DFT results

Al₂O₃ (0001) [R-3c] covered by AgCoO₂ (0001) [P6₃/mmc] by r2SCAN+rVV10 with HSE06 band edges -> band offset VBM(AgCoO₂) − VBM(Al₂O₃) 2.75 eV, band offset CBM(AgCoO₂) − CBM(Al₂O₃) -2.66 eV
BaTiO₃ (100) [P4mm] covered by LuPO₄ (110) [I4₁/amd] by r2SCAN+rVV10 with HSE06 band edges -> band offset VBM(LuPO₄) − VBM(BaTiO₃) -1.23 eV, band offset CBM(LuPO₄) − CBM(BaTiO₃) 3.78 eV
Im-3 IrAs3(100) on I4/mmm Sr3Ti2O7(001) by r2SCAN+rVV10 with HSE06 band edges -> band offset VBM(IrAs₃) − VBM(Sr₃Ti₂O₇) 3.31 eV, band offset CBM(IrAs₃) − CBM(Sr₃Ti₂O₇) 0.587 eV
AlP (110) [F-43m] covered by MgF₂ (100) [P4₂/mnm] by r2SCAN+rVV10 with HSE06 band edges -> band offset VBM(MgF₂) − VBM(AlP) -5.89 eV, band offset CBM(MgF₂) − CBM(AlP) 1.47 eV